Computed values

As measured, SiC (phase not stated) has a formation enthalpy of -15 kcal/mol (298 K). According to r2SCAN, SiC (No. 58) has a formation energy of -0.3 eV per atom.

According to r2SCAN, Bi3Ga5O12 (Ia-3d) (face: (1 1 0)) has a (110) surface energy (lowest-energy termination) of 0.54 J/m2.

At the r2SCAN level, Rb8K8Na7InAl8F48 (Fm-3m) shows a calculated density of 3.54 g/cm^3, an energy relative to the most stable decomposition products of 15 meV/atom and an E_coh of 4.59 eV per atom.

According to the study of doping limits (r2SCAN, against HSE06's band edges), Ag2MgGeO4 (No. 82) has an E_C − E_F at the n-type doping limit of -0.13 eV, a p-type doping limit above the VBM of 0.68 eV and a lesser of the p-type doping limit above E_V and the n-type doping limit below E_C of -0.13 eV.